Computed values

r2SCAN gives dicalcium cuprate (Ca2CuO3) (space group Immm, orthorhombic) (+2% equibiaxial strain in (100)) a lowest q = 0 optical phonon frequency ν_opt (minus sign if imaginary) of 157.8 1/cm.
HISS gives silver tetraiodocadmate (Ag2CdI4) (space group I-42m, tetragonal) ((100)-plane biaxial strain: +2.4%, cell clamped out of plane) a lowest q = 0 optical phonon frequency ν_opt (minus sign if imaginary) of 28.48 1/cm.
PBEsol gives LaLiO2 (space group P6_3/mmc, hexagonal) a lowest q = 0 optical phonon frequency ν_opt (minus sign if imaginary) of 20.65 1/cm, a ⟨ε_∞⟩ of 3.605, a mean long-wavelength refractive index of 1.899 and an optical birefringence (extraordinary minus ordinary) of -0.277.
HSE06 predicts that SrHgIn2Ge (space group I4mm, tetragonal) ((110)-plane biaxial strain: -2.4%, cell clamped out of plane) has a lowest q = 0 optical phonon frequency ν_opt (minus sign if imaginary) of -26.52 1/cm.